Calculated properties

C₇H₆N₄S₃ (space group P2₁) | r²SCAN+rVV10 | hole effective mass along the a axis 2.6 mₑ | hole effective mass along the b axis 5.9 mₑ
Ba3UVS6 (space group R-3c) | r²SCAN+rVV10 | effective hole mass parallel to the ab plane 22 mₑ | c-axis hole effective mass 23 mₑ
Ba₂SiS₄ (space group P2₁/c) | r²SCAN+rVV10 | hole effective mass along the b axis 1.6 mₑ | hole effective mass along the a axis 1.6 mₑ
LuCrPoO₆ (space group P-31c) | r²SCAN | effective hole mass parallel to the ab plane 2.2 mₑ | c-axis hole effective mass 6.6 mₑ
PrBi₂O₄Cl (space group P4/mmm) | r²SCAN | effective hole mass parallel to the ab plane 0.98 mₑ | c-axis hole effective mass 2.1 mₑ
RbI₂ (space group I4/mmm) | r²SCAN+rVV10 | effective hole mass parallel to the ab plane 4.6 mₑ | c-axis hole effective mass 0.31 mₑ
CsPbPSe₄ (space group Pnma) | r²SCAN+rVV10 | hole effective mass along the b axis 1.2 mₑ | c-axis hole effective mass 4.2 mₑ | hole effective mass along the a axis 6.8 mₑ
TlGa2PaCl8 (space group P2/m) | r²SCAN+rVV10 | hole mass 6° off the bc-plane normal 3.9 mₑ | hole effective mass along the b axis 5.5 mₑ | mh* (6° from c) 16 mₑ